Simulation summary

According to PET-OMAD-S (machine-learned potential), Ba2Sr2Cd4Si3Ge [I4mm] (on the lattice of Ba2Sr2Mg4Si3Ge) (remark: without LO-TO splitting) has a highest zone-center phonon of 230 cm-1.

At the PBEsol level, La2PbSnO6 (lanthanum lead tin oxide) [R-3] (remark: without LO-TO splitting) shows a highest zone-center phonon of 589 cm-1.

At the BEEF-vdW level, BaSrWMoO8 [I-4] (remark: without LO-TO splitting) shows a highest zone-center phonon of 900 cm-1.

At the MACE-MPA-0 (machine-learned potential) level, intermetallic Sr2PdZn [R3m] (remark: without LO-TO splitting) shows a highest zone-center phonon of 170 cm-1.